When hexagonal NiAl$_2$ [P$\bar{6}$2m] (fixed IrAl$_2$ cell) is calculated with HSE03, the N(E) within ~0.2 eV of E$_F$ is 0.323 states/eV per atom.
When T′-La$_2$CuO$_4$ [I4/mmm] (biaxial ε$_∥$ = -2.25%, (100) plane) is calculated with DFT (LDA), the N(E) within ~0.2 eV of E$_F$ is 0.242 states/eV per atom, the E$_{strained}$ − E$_{unstrained}$ is 10.28 meV/atom and the average of the two in-plane principal stresses (tension taken as positive) is -5.431 GPa.